DFT results

L10 PdFe [P4/mmm] | EAM (force field) | bulk modulus K: 175 GPa